cyclo[C(CH3)(CHC(CH3)(O))OSi] adsorbed on Rh(100) / rev-vdW-DF2 / shortest bond from adsorbate C to surface Rh 2.13 Å / shortest bond from adsorbate O to surface Rh 2.02 Å / shortest bond from adsorbate Si to surface Rh 2.33 Å / longest C-C bond length within the adsorbate 1.51 Å / longest C-O bond length within the adsorbate 1.44 Å / C-Si bond length within the adsorbate 2.40 Å